Computed values

compound  space group  case  functional  remark  formation energy [eV]
Pd6Ga8Al  R-3  Ga_i (q = 0) defect, 30-atom cell, from the pure elements  LDA  doubtful: it includes the strain energy of another functional's geometry  0.71
RhCoCu2Al6  P3m1  Rh_Al (q = 0) defect (next to 6 Al, 3 Co, 1 Cu and 1 Rh), 30-atom cell, from the pure elements  LDA  doubtful: it includes the strain energy of another functional's geometry  0.99
Mg2Sc2Ag3Zn  P-4m2  Ag_Sc (q = 0) defect, 32-atom cell, from the pure elements  PBEsol  -  1.19
Fr2KYBr6  Fm-3m  neutral K-on-Fr antisite, 40-atom cell, from the pure elements  PET-MAD-S 1.6+D3(BJ) (machine-learned potential)  -  0.45
ordered Sn0.5Si3.5C  Cm  Va_Si (q = 0) defect (site 7 of 7), 30-atom cell, from the pure elements  optB88-vdW  doubtful: it includes the strain energy of another functional's geometry  2.12
ordered ZnSe0.125Te0.875  Cm  Va_Te (q = 0) defect (site 2 of 5), 32-atom cell, from the pure elements  r2SCAN  -  3.32
Ru2Ir9Ni  P4/mmm  neutral Ni-on-Ru antisite, 48-atom cell, from the pure elements  PET-OMat-S (machine-learned potential)  -  0.37
Sc3InAl2N6  Pmmm  N_i (q = 0) defect, 48-atom cell, from the pure elements  HSE06  doubtful: it includes the strain energy of another functional's geometry  2.92
Ge2Sb4STe7  Cm  Va_Te (q = 0) defect (site 3 of 7), 42-atom cell, from the pure elements  rVV10  -  1.38
ScNi4Au  F-43m  Ni_Au (q = 0) defect, 24-atom cell, from the pure elements  r²SCAN+rVV10  -  0.88
Ga4BAs4Sb  R3m  neutral Sb-on-As antisite (site 3 of 4), 40-atom cell, from the pure elements  r2SCAN  -  0.82
VZn2Ga  P4/mmm  Va_V (q = 0) defect, 32-atom cell, from the pure elements  r2SCAN  -  0.95
Ge7S3Se4  Cm  Va_S (q = 0) defect (site 1 of 3), 42-atom cell, from the pure elements  BEEF-vdW  doubtful: it includes the strain energy of another functional's geometry  1.93
V3N2  R-3c  Va_V (q = 0) defect, 40-atom cell, V-rich  BEEF-vdW  doubtful: it includes the strain energy of another functional's geometry  1.85
Au8Ag3In2  Cmmm  Au_Ag (q = 0) defect (12-fold site), 26-atom cell, from the pure elements  BEEF-vdW  doubtful: it includes the strain energy of another functional's geometry  0.06
Cu3SbSe4  P-43m  neutral Sb vacancy, 32-atom cell, from the pure elements  rev-vdW-DF2  doubtful: it includes the strain energy of another functional's geometry  1.75
InGa2AlP4  P3m1  neutral Ga vacancy (site 1 of 2), 32-atom cell, from the pure elements  PET-OMat-S (machine-learned potential)  -  4.15
ordered CoGe0.625Si0.375  R3  Co_Ge (q = 0) defect (site 3 of 3), 32-atom cell, from the pure elements  r2SCAN  -  0.38
MgAgSn  I4/mmm  Va_Sn (q = 0) defect, 30-atom cell, from the pure elements  SevenNet-0 (machine-learned potential)  -  0.47
CaInCl3  Cmcm  H_i (q = 0) defect, 30-atom cell, from the pure elements  r²SCAN+rVV10  -  1.46
In7P4Sb3  P1  neutral Sb-on-P antisite (site 4 of 4), 28-atom cell, from the pure elements  LDA  doubtful: it includes the strain energy of another functional's geometry  0.07
Rh2AsBi  P21/c  As_Bi (q = 0) defect, 32-atom cell, from the pure elements  r²SCAN+SOC  doubtful: it includes the strain energy of another functional's geometry  -0.27
MgZn6Se5Te2  R3m  Va_Zn (q = 0) defect (site 2 of 6), 42-atom cell, from the pure elements  r2SCAN  -  2.10
Ba4GeBr4  C2/m  Ge_Br (q = 0) defect (5-fold site), 27-atom cell, from the pure elements  r2SCAN  -  4.64
Mo3Ge4Si2  C2/m  neutral Mo vacancy (next to 5 Ge and 5 Si), 27-atom cell, from the pure elements  rMS-RPBEl  doubtful: it includes the strain energy of another functional's geometry  3.22
CaLu2O4  Fd-3m  neutral Lu vacancy, 28-atom cell, from the pure elements  HSE06  doubtful: it includes the strain energy of another functional's geometry  14.64
In7GaAs5Sb3  R3m  Va_As (q = 0) defect (site 3 of 5), 48-atom cell, from the pure elements  r2SCAN  -  2.85
TiTa2Mo5  I4/mmm  neutral Ti-on-Mo antisite (next to 8 Mo), 32-atom cell, from the pure elements  PBEsol  -  0.02
β-Hg  I4/mmm  neutral Hg interstitial, 32-atom cell, from the pure elements  HSE06  doubtful: it includes the strain energy of another functional's geometry  1.05
BaIrSbO6  P312  neutral H interstitial, 27-atom cell, from the pure elements  BLYP  doubtful: it includes the strain energy of another functional's geometry  -0.48
Sr3Pd7Si2  C2/m  Va_Si (q = 0) defect, 36-atom cell, from the pure elements  HSE06  doubtful: it includes the strain energy of another functional's geometry  1.43
CaIrNi  C2/m  neutral Ca vacancy, 36-atom cell, from the pure elements  PBEsol  -  2.85